Ba3SbO6 in R-3, neutral O interstitial, 30-atom cell, from the pure elements | WC (remark: doubtful: it includes the strain energy of another functional's geometry) | defect formation enthalpy ΔHf: -0.01 eV